Calculated properties

Task: estimate the r2SCAN+U+rVV10 result for cesium chromium tribromide (CsCrBr3) (C2/c, monoclinic).
Answer: average Bader volume per Cs atom 38.0 Å^3, average Bader volume per Cr atom 12.2 Å^3 and average Bader volume per Br atom 35.8 Å^3

Q: What does DFT (r2SCAN) give for Sc2Fe3Ge (P63/mmc)?
A: The average Bader volume per Sc atom is 11.1 Å^3, the average Bader volume per Fe atom is 15.9 Å^3 and the average Bader volume per Ge atom is 19.7 Å^3.

Q: What does DFT (r2SCAN) give for ZrAgAl (Pnma, orthorhombic)?
A: The average Bader volume per Zr atom is 16.9 Å^3, the average Bader volume per Ag atom is 23.6 Å^3 and the average Bader volume per Al atom is 15.3 Å^3.

Task: estimate the DFT (r2SCAN) result for ErMoC2 (Pnma).
Answer: average Bader volume per Er atom 13.0 Å^3, average Bader volume per Mo atom 12.4 Å^3 and average Bader volume per C atom 12.7 Å^3

Task: estimate the DFT (r2SCAN) result for Hf2SnN (R3m).
Answer: average Bader volume per Hf atom 14.5 Å^3, average Bader volume per Sn atom 25.5 Å^3 and average Bader volume per N atom 11.9 Å^3

Q: What does r2SCAN+rVV10 give for FrBaVSe4 (P21/m, monoclinic)?
A: The average Bader volume per Fr atom is 42.6 Å^3, the average Bader volume per Ba atom is 27.4 Å^3, the average Bader volume per V atom is 10.6 Å^3 and the average Bader volume per Se atom is 38.1 Å^3.

Q: What does DFT (r2SCAN) give for Ba3In8Sn3 (Immm, orthorhombic)?
A: The average Bader volume per Ba atom is 29.0 Å^3, the average Bader volume per In atom is 30.1 Å^3 and the average Bader volume per Sn atom is 32.7 Å^3.

Task: estimate the DFT (r2SCAN) result for LiSr2RuN4 (P21/m, monoclinic).
Answer: average Bader volume per Li atom 3.2 Å^3, average Bader volume per Sr atom 16.9 Å^3, average Bader volume per Ru atom 12.3 Å^3 and average Bader volume per N atom 16.9 Å^3

Q: What does DFT (r2SCAN) give for Ni4InSe8 (F-43m, cubic)?
A: The average Bader volume per Ni atom is 10.9 Å^3, the average Bader volume per In atom is 21.0 Å^3 and the average Bader volume per Se atom is 26.5 Å^3.

Q: What does r2SCAN+rVV10 give for C4H7CuNO5 (P21/c, monoclinic)?
A: The average Bader volume per N atom is 10.0 Å^3, the average Bader volume per H atom is 4.1 Å^3, the average Bader volume per Cu atom is 10.5 Å^3, the average Bader volume per C atom is 6.4 Å^3 and the average Bader volume per O atom is 16.0 Å^3.

Task: estimate the DFT (r2SCAN) result for Ca3MgSn12 (P4/mmm, tetragonal).
Answer: average Bader volume per Ca atom 14.5 Å^3, average Bader volume per Mg atom 8.0 Å^3 and average Bader volume per Sn atom 30.8 Å^3

Q: What does DFT (r2SCAN) give for BaCoNiAs2 (I-4m2, tetragonal)?
A: The average Bader volume per Ba atom is 25.8 Å^3, the average Bader volume per Co atom is 13.1 Å^3, the average Bader volume per Ni atom is 13.5 Å^3 and the average Bader volume per As atom is 23.7 Å^3.

Task: estimate the r2SCAN+rVV10 result for IrBi3 (Im-3, cubic).
Answer: average Bader volume per Ir atom 23.7 Å^3 and average Bader volume per Bi atom 29.6 Å^3

Q: What does r2SCAN+rVV10 give for FrRbS2 (Imm2)?
A: The average Bader volume per Fr atom is 43.9 Å^3, the average Bader volume per Rb atom is 30.5 Å^3 and the average Bader volume per S atom is 36.3 Å^3.

Task: estimate the r2SCAN+rVV10 result for UZrSe4 (C2/m, monoclinic).
Answer: average Bader volume per U atom 20.4 Å^3, average Bader volume per Zr atom 13.7 Å^3 and average Bader volume per Se atom 34.2 Å^3

Task: estimate the DFT (r2SCAN) result for α-samarium(III) sulfide (Pnma, orthorhombic).
Answer: average Bader volume per Sm atom 17.4 Å^3 and average Bader volume per S atom 26.6 Å^3